[r2SCAN] tetragonal La2FeSb4 (P-42_1m, #113): volume = 28.6 Å³ per atom